Calculated properties

compound & space group & system & method & lowest optical phonon frequency at Γ (imaginary shown as negative) [1/cm] \\
\hline
O$_{6}$RuSnSr$_{2}$ & Fm$\bar{3}$m & - & MACE-MPA-0 (machine-learned potential) & -174.3 \\
vanadium disulfide & - & 2D sheet & SevenNet-0 (machine-learned potential) & 94.70 \\
Cd$_{2}$CuGaS$_{4}$ & I$\bar{4}$2m & -3.6% biaxial strain parallel to (100), zero out-of-plane strain & PET-MAD-S 1.6 (machine-learned potential) & 44.93 \\
copper(I) fluoride & P6$_{3}$mc & - & DFT-PBE & -59.01 \\
lutetium niobate & P$\bar{4}$m2 & - & DFT-PBEsol & -175.2 \\
TiV & R$\bar{3}$m & - & PET-MAD-S 1.6 (machine-learned potential) & 60.38 \\
NbTeF2 & P4/mmm & - & DFT-PBEsol & 69.93 \\
AgIn & C2/m & (001) biaxial strain, ε = -1.5% & DFT (LDA) & 68.10 \\